Calculated properties

NbPd₃ [Pmmn, No. 59] by PBEsol -> energy of formation -0.47 eV per atom
LiScS₂ [P3m1, No. 156] by HSE06+BSE -> reflectance at 589 nm 23.45 %, refractive index at 589 nm 2.877
Rh6FeIr [P-6m2], 1 + 1 superlattice by LDA (VWN) -> net moment 0.48 μB per atom
Mo₄Fe [I4/m, No. 87] by PBEsol -> volume 14.6 Å³ per atom